Computed values

Crystal; Space group; System; Theory; Result
Mg2GaAsN4; Pmn21; -; hybrid DFT (HSE06); calculated least direct gap 3.56 eV
Mn2Co4NiSiB2; P4/mbm; -; DFT (r2SCAN); net magnetic moment 0.99 μB/atom
Ca5CdO6; C2/m, #12; temperature: 300; DFT (r2SCAN); "lattice thermal conductivity in its best direction at 300 K by the Boltzmann equation in r2SCAN 9.65 W/(m K); mean lattice thermal conductivity with one isotope of each element at 300 K by the Boltzmann equation in r2SCAN 8.41 W/(m K); share of the heat-carrying phonons' scattering that is by four-phonon collisions at 300 K by the Boltzmann equation in r2SCAN 10.0 %; free path beyond which half of the heat is carried at 300 K by the Boltzmann equation in r2SCAN 55.4 nm; lattice thermal conductivity along a at 300 K by the Boltzmann equation in r2SCAN 9.15 W/(m K); lattice thermal conductivity along b at 300 K by the Boltzmann equation in r2SCAN 7.37 W/(m K)"
Mg3Se2S; Cc, #9; -; hybrid DFT (HSE06); "lattice thermal conductivity along a at 300 K by the Boltzmann equation in HSE06 13.18 W/(m K); lattice thermal conductivity along b at 300 K by the Boltzmann equation in HSE06 11.03 W/(m K); lattice thermal conductivity along c at 300 K by the Boltzmann equation in HSE06 13.07 W/(m K); free path beyond which half of the heat is carried at 300 K by the Boltzmann equation in HSE06 133.4 nm; mean lattice thermal conductivity with one isotope of each element at 300 K by the Boltzmann equation in HSE06 12.87 W/(m K); share of the heat-carrying phonons' scattering that is by four-phonon collisions at 300 K by the Boltzmann equation in HSE06 9.7 %"
Lu2Si2O7; C2/m; (20-1) surface; DFT (r2SCAN); surface energy 1.30 J/m2
Ba2ThSe4; Pbam; -; r2SCAN+rVV10; volume 33.9 Å³/atom
Bi2MgMnO6; R3, #146; -; HSE06, on the structure from r2SCAN+U; electronic permittivity 6.03
TaV2C; Cmcm, #63; -; phonons alone in PBEsol, at 300 K, with spin-orbit coupling; "phonon-limited resistivity at 300 K, with spin-orbit coupling 15.14 μΩ cm; mean free path of electrons at 300 K, with spin-orbit coupling 10.1 nm"
MgCdTeSe; R3m, #160; (01-18) facet; r2SCAN+rVV10; surface energy 0.43 J/m2
SrLaGaO4; P212121; -; DFT (r2SCAN); formation energy -2.99 eV/atom
MgInGaO4; R3m, #160; (10-14) facet; DFT (r2SCAN); surface energy 1.49 J/m2
BiInTe2; R-3m; (10-17) surface; DFT (r2SCAN); surface energy 0.23 J/m2
Ca4MnO5; C2/m, #12; -; r2SCAN+U; formation energy -3.01 eV/atom
zircon-type thorium orthosilicate; -; (100) facet; r2SCAN+rVV10; surface energy 1.08 J/m2
Hf4N5; I4/m, #87; (001) facet; DFT (r2SCAN); work function 2.75 eV
InOBr (indium oxybromide); Pmmn, #59; temperature: 300; HSE06+D3; lattice thermal conductivity along c at 300 K by the Boltzmann equation in HSE06 0.81 W/(m K)